RbCsMgBr2Cl2 (I4mm) / GGA-PBEsol / polycrystalline transverse sound velocity 1.576 km s⁻¹ / θ<sub>D</sub>^el 166.1 K
Ta2V4N3 (C2/m) / PET-OMat-S (machine-learned potential) / polycrystalline transverse sound velocity 3.159 km s⁻¹ / θ<sub>D</sub>^el 465.9 K